Calculated properties

Crystal  Space group  Case  Functional  Result
PbSe<sub>2</sub>  I4/mcm  (100)-oriented surface, 12.8 Å thick  r2SCAN meta-GGA  surface energy σ 0.38 J/m²
open-framework Si (Si24)  -  rhenium substitutional (Re<sub>Si</sub>) (site 2 of 3), 1-in-36 replacement  r2SCAN+rVV10  net μ<sub>spin</sub> per cell 1 μB; largest local spin magnetic moment μ<sub>spin</sub> 0.616 μB